[mBEEF] Au₂HgSiSe₂Te₂ (space group Fmm2): formation energy from the elements = -0.1 eV atom⁻¹
[LDA] ZnRhIn2 (space group P4/mmm): formation energy from the elements = -0.1 eV atom⁻¹
[rev-vdW-DF2] Pd₇Sn (space group Fm3̄m) (remark: doubtful: it includes the strain energy of another functional's geometry): formation energy from the elements = -0.2 eV atom⁻¹
[PBEsol] Mg₂CdHgS₃Se (space group Pm): formation energy from the elements = -0.9 eV atom⁻¹
[PET-MAD-S 1.6 (machine-learned potential)] InGa6As7 (space group I-4m2): formation energy from the elements = -0.4 eV atom⁻¹
[TM] Hf2NbSe2Te4 (space group P3m1) (remark: doubtful: it includes the strain energy of another functional's geometry): formation energy from the elements = -0.9 eV atom⁻¹
[PET-OMat-S (machine-learned potential)] Ga₅As₄Bi (space group Imm2): formation energy from the elements = -0.2 eV atom⁻¹
[optB88-vdW] Sc₂SeS (space group R3̄m): formation energy from the elements = -1.9 eV atom⁻¹
[N12] PbCdSnS3 (space group P3m1): formation energy from the elements = -0.4 eV atom⁻¹
[HSE06] Ca₂CuSi (space group Amm2) (remark: doubtful: it includes the strain energy of another functional's geometry): formation energy from the elements = -0.3 eV atom⁻¹
[r2SCAN+SOC] LiSr₂LaSe₄ (space group P2/m): formation energy from the elements = -2.1 eV atom⁻¹
[N12] Zn₈S₆SeTe (space group R3m) (remark: doubtful: it includes the strain energy of another functional's geometry): formation energy from the elements = -0.7 eV atom⁻¹
[RPA@PBEsol] NbCu₂ (space group Immm) (remark: doubtful: it includes the strain energy of another functional's geometry): formation energy from the elements = 0.1 eV atom⁻¹
[PBEsol] Rb₂K₂Sr₃CaSb₄ (space group Fmm2): formation energy from the elements = -0.8 eV atom⁻¹
[r2SCAN+rVV10] NiAu₂F₈ (space group C2/m): formation energy from the elements = -1.5 eV atom⁻¹
[RPA@r2SCAN] Zn₂PdNi (space group P4/mmm): formation energy from the elements = -0.4 eV atom⁻¹
[SevenNet-0 (machine-learned potential)] KZn₂BO₃Cl₂ (space group R32): formation energy from the elements = -1.9 eV atom⁻¹
[vdW-DF3-opt2] InAlPSb (space group R3m) (remark: doubtful: it includes the strain energy of another functional's geometry): formation energy from the elements = -0.2 eV atom⁻¹
[WC] HfTi₃P₂ (space group I4mm) (remark: doubtful: it includes the strain energy of another functional's geometry): formation energy from the elements = -1.2 eV atom⁻¹
[r2SCAN-L] K₃Ag₃Bi₂ (space group R3̄m): formation energy from the elements = -0.3 eV atom⁻¹
[optB86b-vdW] Cs₂Li₂HfSe₄ (space group C222) (remark: doubtful: it includes the strain energy of another functional's geometry): formation energy from the elements = -1.4 eV atom⁻¹
[mBEEF] TiHfMoC3 (space group Imm2): formation energy from the elements = -0.6 eV atom⁻¹
[PET-OMat-S (machine-learned potential)] Ag₄CuSi (space group P4/mmm): formation energy from the elements = 0.3 eV atom⁻¹
[WC] Mg₃ZnS₄ (space group P4/mmm) (remark: doubtful: it includes the strain energy of another functional's geometry): formation energy from the elements = -1.3 eV atom⁻¹
[r²SCAN] Cs₂AgCl₇ (space group I4/mmm): formation energy from the elements = -1.2 eV atom⁻¹
[SCAN] Ti3NbW2Al2 (space group I4mm) (remark: doubtful: it includes the strain energy of another functional's geometry): formation energy from the elements = -0.3 eV atom⁻¹
[SOGGA] FePt₂Hg (space group P4/mmm): formation energy from the elements = -0.1 eV atom⁻¹
[PBEsol] SrAs3 (space group C2/m): formation energy from the elements = -0.6 eV atom⁻¹
[PBEsol] Cd₅SSe₂Te₂ (space group R3m): formation energy from the elements = -0.4 eV atom⁻¹
[PBEsol] LiFeZrSnO₆ (space group R3) (remark: not the ground state): formation energy from the elements = -2.1 eV atom⁻¹
[AM05] Sc₂GaAlN₄ (space group C2/m) (remark: doubtful: it includes the strain energy of another functional's geometry): formation energy from the elements = -1.5 eV atom⁻¹
[MS0] CsCu₃SSe (space group P3m1): formation energy from the elements = -0.5 eV atom⁻¹